monoclinic rubidium copper antimonide (RbCu2Sb2) (C2/m, No. 12), (100) facet, slab: large by the study of adsorption in HSE06 (starting from r2SCAN's structures) => HSE06 adsorption energy of H2O -0.51 eV, HSE06 adsorption energy of NH3 -0.36 eV, E_ads(H2O) − E_ads(NH3) (HSE06) -0.146 eV
LaBi3O4Br4 (C2/m), (001) surface, slab: large by the study of adsorption in HSE06 (starting from r2SCAN+rVV10's structures) => HSE06 adsorption energy of H2O -0.36 eV
tetragonal ZrSiO4(100) surface (I41/amd, No. 141) by the study of adsorption in HSE06 (starting from r2SCAN's structures) => HSE06 adsorption energy of H2O -0.89 eV, HSE06 adsorption energy of NH3 -1.05 eV, E_ads(H2O) − E_ads(NH3) (HSE06) 0.16 eV
orthorhombic copper cadmium vanadium oxide (CuCdVO4) (Cmcm, No. 63), (010) facet by the study of adsorption in HSE06 (starting from r2SCAN's structures) => HSE06 adsorption energy of H2O -0.66 eV, HSE06 adsorption energy of NH3 -0.78 eV, E_ads(H2O) − E_ads(NH3) (HSE06) 0.11 eV